Compound & Case & Method & Ir Hirshfeld charge (first product) [e] & Length of the new carbon–hydrogen bond in the second reaction product [Å] & Mayer bond order between the newly bonded C and H atoms in the second product & Partial atomic charge of carbon in the second product (Hirshfeld method) [e] \\
\hline
the gas-phase abstraction Ir(acac)(cod) + CH3 → Ir(CH3C(O)CHC(CH2)O)(cod) + CH4 & acac: acetylacetonate, cod: 1,5-cyclooctadiene & ωB97X-D3(BJ) & 0.20 & 1.10 & 1.00 & -0.17 \\